First-principles data

Within mBEEF, KCoTe2 (potassium cobalt telluride) [R3m] is found to have a cell volume per atom of 26.4 Å^3/atom.
Co7Al intermetallic [Fm-3m] was studied in DFT-r2SCAN, where its cell volume per atom equals 11.1 Å^3/atom.